Simulation summary

compound & space group & method & VRH shear modulus G [GPa] & Hill-averaged Young's modulus [GPa] & C$_{11}$ [GPa] & C$_{12}$ [GPa] & C$_{13}$ [GPa] & C$_{33}$ [GPa] \\
\hline
trigonal CdHgZn$_{4}$Te$_{6}$ & P3m1 & Stillinger-Weber (force field) & 19.39 & 51.45 & 81.65 & 38.42 & 32.90 & 74.76 \\
SrPdO3 & P63mc & PET-MAD-S 1.6 (machine-learned potential) & 26.26 & 70.57 & 128.9 & 36.35 & 28.87 & 257.4 \\